r2SCAN meta-GGA predicts that an O atom (bonded to 1 In and 2 Ga; 3.49 Å from the defect) at an O vacancy holding one H (charge -1; as H on metal; the missing O was bonded to 2 Ga and 1 Zn; nearest metals Ga at 1.9 Å, Zn at 2.5 Å, Ga at 2.9 Å, Ga at 3.1 Å and In at 3.6 Å) in amorphous InGaZnO$_{4}$ (remark: such values missed their lab check; a learned potential made the glass; metals trap two of the electrons, and in HSE06 such forms are almost never as stable as charge +1; includes a lasting rearrangement of the glass) has a NQCC C_Q for ¹⁷O of 5.13 MHz and a quadrupolar asymmetry parameter η$_{Q}$ of 0.29. transition-state theory on optB88-vdW//r2SCAN+rVV10 gives the reaction [C8H20NSi]* + HfCl4 → Cl* + [C8H20NSi]HfCl3* at a full inhibitor layer of butyl(dimethylamino)dimethylsilane (bound by SiMe2(nBu)(NMe2) → SiC8H20N* + ½ H2; 2.0 per nm²) on clean W(110) (supercell area 1.48 nm², p$_{gas}$ = 10 Pa) (remark: not checked against measurements; from a constrained structure, not a true saddle; with estimated vibrations) a log10 of the rate constant from the adsorbed state in s⁻¹ at 250 °C of -0.7. ωB97X-D3(BJ) predicts that gaseous Cr(CO)3⁺ (sextet, cation of: tricarbonylchromium) has a Hirshfeld charge on Cr of 0.48 e, a Hirshfeld charge on each CO ligand of 0.17 e, a Hirshfeld spin density on Cr of 4.45 and a spin population per CO ligand (Hirshfeld) of 0.18. r2SCAN meta-GGA gives Na migration by the interstitial mechanism in wurtzite GaN [P63mc] (path: the lowest for long-range travel along one line, charge +1) (remark: not checked against measurements) a migration energy of 2.46 eV, a migration volume ΔV$_{m}$ = ∂E$_{m}$/∂P of 4.8 Å3, a dE_m/dε for in-plane biaxial strain, (001) plane (ε > 0 in tension) of -206 meV/% and a dE_m/dε (uniaxial stress ∥ [100], tensile ε > 0) of -69 meV/%. B2GP-PLYP-D3(BJ)//ωB97X-D3(BJ) gives gaseous Cu(OiPr) (name: isopropoxocopper) (remark: not checked against measurements) a vertical IP of 8.49 eV, an adiabatic IP of 8.30 eV, an electron affinity (vertical) of 0.96 eV, an adiabatic electron affinity of 1.02 eV and an E(neutral) − E(anion) at the anion's equilibrium geometry of 1.14 eV. HSE06 on r2SCAN+rVV10 geometries gives a slab model of the tetragonal HfO$_{2}$ (110) surface (P42/nmc, free-standing, 6 cation layers) (indexed with a = 3.6 Å, b = 3.6 Å, c = 5.2 Å, 1 × (O → NH) per 26 Å² on each surface) (remark: not checked against measurements; the film left that phase as it relaxed, and what it became depends on the search; sensitive to the arrangement of H) an absolute vacuum-level difference between the two surfaces of 0.00 eV. r2SCAN meta-GGA predicts that Ge [#227] (uniaxial deformation normal to the (111) planes, Poisson effect suppressed) has a true stress at 1.2% elongation of 1.89 GPa, a true stress at 3% elongation of 4.37 GPa, a true stress at 6% elongation of 8.04 GPa, a true stress at 9% elongation of 10.9 GPa, a true stress at 12% elongation of 12.9 GPa and a true stress at 15% elongation of 14.0 GPa. transition-state theory on PBE0-D3(BJ) predicts that the gas-phase reaction Ir(C5Me5)(cod) + NH3 → Ir(NH2)(cod) + C5Me5H (cod: 1,5-cyclooctadiene) (remark: not checked against measurements; the saddle lies below the separated products; the functionals disagree widely; a species has a lower, rearranged form; the barrier from the reactants' complex may be much higher) has a lg(k′/s⁻¹) at 200 °C and 100 Pa coreactant partial pressure, pseudo-first-order of -17.9, a lg(k′/s⁻¹) at 300 °C and 100 Pa coreactant partial pressure, pseudo-first-order of -14.5 and a lg(k′/s⁻¹) at 400 °C and 100 Pa coreactant partial pressure, pseudo-first-order of -12.2. transition-state theory on rev-vdW-DF2//r2SCAN+rVV10 predicts that the reaction Ru(PhEt)(Et-chd) → Ru(PhEt)* + Et-chd* (Ru(PhEt)(Et-chd) = (1-ethyl-1,4-cyclohexadiene)(ethylbenzene)ruthenium) at a full inhibitor layer of aniline (bound by aniline → C6H6N* + ½ H2; 4.5 per nm²) on bare TiN(100) slab (supercell area 1.78 nm², p$_{gas}$ = 10 Pa) (remark: not checked against measurements; a structure isn't fully relaxed; a surface atom is drawn up, over an unknown barrier; from a constrained structure, not a true saddle; its electronic state is in doubt; the final products' energy is unknown; with estimated vibrations) has a log10 of the net rate per site in s⁻¹ at 150 °C, for this reaction in the absence of competing ones of -70.2, a log10 of the net rate per site in s⁻¹ at 250 °C, for this reaction in the absence of competing ones of -57.0 and a log10 of the net rate per site in s⁻¹ at 350 °C, for this reaction in the absence of competing ones of -48.1. r2SCAN meta-GGA predicts that Mo at the Σ5 (210)[001] symmetric tilt grain boundary in fcc Rh (replacing Rh, 6.19 solute atoms per nm²) has a d$_{min}$(Mo-Rh) of 2.34 Å, a Bader partial charge on the Mo solute of 1.05 e and a grain boundary expansion relative to the clean boundary, measured along the boundary normal of 0.02 Å. RPBE//rev-vdW-DF2 gives breakdown of Al(C$_{2}$H$_{5}$)$_{3}$ already adsorbed on Al-terminated θ-CuAl$_{2}$(001) into co-products Al(C$_{2}$H$_{5}$)$_{2}$* and C$_{2}$H$_{5}$* (remark: the saddle has no imaginary mode on a rigid slab) a forward barrier E$_{a}$,fwd, referenced to the adsorbed reactant of 0.27 eV and an apparent activation barrier, referenced to the gas-phase reactant of 0.25 eV. r2SCAN meta-GGA gives an O atom (bonded to 3 In and 1 Zn; 2.87 Å from the defect) at an O vacancy holding one H (charge +1; as H on metal; the missing O was bonded to 1 In, 1 Ga and 2 Zn; nearest metals In at 1.9 Å, Zn at 2.0 Å, Zn at 2.1 Å, Ga at 2.2 Å and Ga at 3.6 Å) in amorphous mixed oxide of indium, gallium and zinc in the atomic proportions 2:1:1 (remark: not checked against measurements; a learned potential made the glass; without the cell's charged background, about 0.2 eV higher per unit of positive charge; with the core hole its sign may differ) an initial-state chemical shift of the O 1s binding energy from its mean in the defect-free film of -0.10 eV and an initial-state chemical shift of the O 1s XPS binding energy from the same atom's defect-free value of -0.18 eV.